Simulation summary

Compound  Symmetry  Case  Method  Defect formation energy [eV]
rhombohedral KCu₂BiCl₆  R3̄  V_K× defect, 40-atom cell, from the pure elements  DFT (r2SCAN)  3.74